Simulation summary

NiNb3O8 [Cm, No. 8] was studied in DFT (r2SCAN), where its a-axis length equals 12.33 Å, its lattice parameter b equals 3.963 Å, its c equals 6.709 Å, its mass per unit volume equals 4.925 g/cm^3, its mean nearest-neighbour (NN) spacing equals 1.915 Å and its lattice parameter β (conventional cell) equals 106.8 °.
AgK5O2Te [P4/mmm, No. 123] was studied in hybrid DFT (HSE06), where its elastic modulus C13 equals 15.79 GPa, its elastic modulus C33 equals 47.25 GPa, its elastic modulus C44 equals 7.59 GPa, its Poisson's ratio ν_H in the Hill approximation equals 0.301, its polycrystalline longitudinal elastic wave velocity v_l equals 3.653 km s⁻¹ and its shear sound speed (polycrystalline) equals 1.949 km s⁻¹.
Within hybrid DFT (HSE06), Ga3Ni4Ge [R3, No. 146] (remark: doubtful: it includes the strain energy of another functional's geometry) is found to have an E_form of -0.4 eV/atom.
Within TPSS, AgCu5Sn2 [Pmm2] (remark: doubtful: it includes the strain energy of another functional's geometry) is found to have an E_form of 0.0 eV/atom.
V2Se [P4/nmm, No. 129] was studied in TPSS, where its calculated band gap equals 0.0 eV.
Within DFT (r2SCAN), CaBiF6 [R-3] (remark: doubtful: the average over energy may be far from the value at the Fermi level itself, and can even change the other way) is found to have a density of states within about 0.4 eV of the Fermi energy of 0.341 states/eV per atom.
Within rev-vdW-DF2, SnGe3Se3Te [Pm, No. 6] (under biaxial strain of +2.4% in the (001) plane) is found to have a calculated smallest valence-to-conduction band gap at the same k-point of 0.594 eV.
Within r2SCAN+D3(BJ), PtHf2Se6 [R-3, No. 148] is found to have a bulk modulus of 33 GPa.
In5NAs2Sb2 [R3m, No. 160] was studied in MACE-MPA-0 (machine-learned potential), where its min. optical phonon freq. at Γ (imag. as negative) equals 22.33 1/cm.
Sr4ZnCdGe4O2S12 [P-4] was studied in DFT (r2SCAN), where its elastic modulus C33 equals 83.83 GPa, its elastic modulus C44 equals 18.00 GPa, its Poisson's ratio ν_H in the Hill approximation equals 0.298, its polycrystalline longitudinal elastic wave velocity v_l equals 4.599 km s⁻¹, its shear sound speed (polycrystalline) equals 2.467 km s⁻¹ and its elastic Debye temperature θ_D equals 285.7 K.
Within SevenNet-l3i5 (machine-learned potential), SnZn2GeO6 [R3, No. 146] is found to have an elastic modulus C44 of 71.92 GPa, a Poisson's ratio ν_H in the Hill approximation of 0.307, a polycrystalline longitudinal elastic wave velocity v_l of 6.665 km s⁻¹, a shear sound speed (polycrystalline) of 3.517 km s⁻¹ and an elastic Debye temperature θ_D of 528.7 K.
Ti6ZrHfN8 [Fmmm, No. 69] was studied in DFT (r2SCAN), where its a-axis length equals 6.132 Å, its lattice parameter b equals 8.669 Å, its c equals 12.25 Å, its mass per unit volume equals 6.824 g/cm^3 and its mean nearest-neighbour (NN) spacing equals 2.126 Å.
L11 CuPt [R-3m, No. 166] was studied in DFT (r2SCAN), where its density of states within about 0.2 eV of the Fermi energy equals 0.390 states/eV per atom and its Fermi-surface average of v_F equals 7.998 10⁵ m/s.
Within hybrid DFT (HSE06), Ni2Co2Ti3ZrGe4 [Pm, No. 6] (pressurized to 4.5 GPa) is found to have a cell volume per atom of 14 Å^3/atom.
AlGaS2Te [Pmm2] (+3% shear strain between [100] and [001]) was studied in r2SCAN+rVV10, where its orientationally averaged effective hole mass (harmonic average) equals 1.974 m_0.
GaInAg2S4 [P-3m1, No. 164] was studied in DFT (PBEsol), where its calculated band gap equals 0.9 eV.